DFT results

* ordered AlP₀.₅As₀.₅(100) surface [#31], 9.9 Å thick layer: GGA-PBEsol surface energy 0.89 J/m²
* ordered Mg₀.₇₅Zn₀.₂₅O(112̄0) surface [#166], 4.5 Å thick layer: vdW-DF-C09 ionization potential 4.02 eV
* Cd4TeS3 [P-43m]: PET-OMat-S (machine-learned potential) volume 28.5 Å³ per atom
* MoSeTe [R3m], sheet, 2 layers: LDA mean electron effective mass 0.62 electron masses